[GGA-PBEsol] W3Mo5N8 in P3m1, No. 156, pressurized to 4 GPa: calculated band gap E_g = 0.00 eV
[GGA-PBE] TiNbSi2 in Pmmm, No. 47, +1.5% [010] uniaxial strain: calculated band gap E_g = 0.00 eV